Simulation summary

According to TPSSh, AlBAs2 (space group P-4m2) (uniaxially strained by +1.6% along [001], zero transverse strain) has a computed smallest direct gap of 1.394 eV.
According to PBEsol, GaAl2B2N5 (space group Cm) (+1.8% shear strain between [001] and [010]) has a computed smallest direct gap of 2.953 eV.
According to HSE06, Al5As2Sb3 (space group I-4m2) ((001) biaxial strain, ε = +2%) has a computed smallest direct gap of 1.322 eV.
According to r²SCAN, LiBiF4 (space group I41/amd) has a computed smallest direct gap of 5.381 eV.